r2SCAN+rVV10 run on lone B ad-atom on W(110) finished: adatom–W bond length (shortest) at the lowest-barrier diffusion transition state = 2.06 Å, hTS of the easiest hop (zero at the clean surface's outermost atom) = 1.46 Å, Bader charge at the saddle point of the lowest-barrier hop = -0.60 e, absolute Hirshfeld spin moment of the adatom at the saddle point of the easiest hop = 0.00 μ_B